First-principles data

| Compound | Case | Functional | Remark | Result |
|---|---|---|---|---|
| methylated amorphous SiO2 (a model of SiOCH), with 2.8 Si-CH3 and 1.4 OH per nm² | reaction CoCp(CO)2 → Co(C5H5)(CO)* + CO (CoCp(CO)2 = dicarbonyl(cyclopentadienyl)cobalt) at a full inhibitor layer of bis(dimethylamino)dimethylsilane (bound by SiMe2(NMe2)2 + H* → SiC4H12N* + C2H7N; 0.7 per nm²), 1.45 nm² cell, gas at 10 Pa | transition-state theory on HSE06-D3(BJ)//r2SCAN+rVV10 | not checked against measurements; its electronic state is in doubt; one patch of a glass that a learned potential made; the slab may have a lower form; with estimated vibrations | log₁₀ of the net reaction rate per surface site (s⁻¹) at 150 °C, side reactions ignored -21.8; log₁₀ of the net reaction rate per surface site (s⁻¹) at 250 °C, side reactions ignored -17.8; log₁₀ of the net reaction rate per surface site (s⁻¹) at 350 °C, side reactions ignored -15.0 |
| amorphous HfO2 with 6.7×10¹⁴ OH/cm² | reaction O-H* + HfCp2Me2 → O-Hf(C5H5)2Me* + CH4 (HfCp2Me2 = bis(cyclopentadienyl)dimethylhafnium) at a full inhibitor layer of aniline (bound by aniline + OH* → C6H6N* + H2O; 4.2 per nm²), less one molecule per cell,, at a gas pressure of 10 Pa, in a 1.19 nm² simulation cell | transition-state theory on ωB97M-V//r2SCAN+rVV10 | not checked against measurements; a surface atom is drawn up, over an unknown barrier; one patch of a glass that a learned potential made; with estimated vibrations | log₁₀ of the net reaction rate per surface site (s⁻¹) at 150 °C, side reactions ignored -17.9; log₁₀ of the net reaction rate per surface site (s⁻¹) at 250 °C, side reactions ignored -15.0; log₁₀ of the net reaction rate per surface site (s⁻¹) at 350 °C, side reactions ignored -13.0 |
| amorphous Si3N4 with 4.3×10¹⁴ cm⁻² NH2 and 4.3×10¹⁴ cm⁻² NH | reaction N-H* + Ru(tmm)(CO)3 → N-Ru(CO)3(tmm·H)* (Ru(tmm)(CO)3 = tricarbonyl(trimethylenemethane)ruthenium) at a full inhibitor layer of dichlorodimethylsilane (bound by SiMe2Cl2 + H* → SiC2H6Cl* + HCl; 2.6 per nm²), less one molecule per cell,, at a gas pressure of 10 Pa, in a 1.16 nm² simulation cell | transition-state theory on r2SCAN+rVV10 | not checked against measurements; from a constrained structure, not a true saddle; its edge-sharing tetrahedra may be unusually reactive; one patch of a glass that a learned potential made; the product can fall back, so it assumes a further step that takes 1 s; the slab has a lower form; the true top may be higher; with estimated vibrations | log₁₀ of the net reaction rate per surface site (s⁻¹) at 150 °C, side reactions ignored -13.9; log₁₀ of the net reaction rate per surface site (s⁻¹) at 250 °C, side reactions ignored -13.9; log₁₀ of the net reaction rate per surface site (s⁻¹) at 350 °C, side reactions ignored -13.8 |
| amorphous TiO2 with 4.1×10¹⁴ OH/cm² | reaction O-H* + MoO2Cl2 → O-MoO2Cl* + HCl at a full inhibitor layer of (dimethylamino)trimethylsilane (bound by SiMe3(NMe2) + H* → SiC3H9* + C2H7N; 3.4 per nm²), less one molecule per cell,, at a gas pressure of 10 Pa, in a 1.46 nm² simulation cell | transition-state theory on HSE06-D3(BJ)//r2SCAN+rVV10 | not checked against measurements; one patch of a glass that a learned potential made; with estimated vibrations | log₁₀ of the net reaction rate per surface site (s⁻¹) at 250 °C, side reactions ignored 1.5; log₁₀ of the net reaction rate per surface site (s⁻¹) at 400 °C, side reactions ignored 0.8; log₁₀ of the net reaction rate per surface site (s⁻¹) at 550 °C, side reactions ignored 0.4 |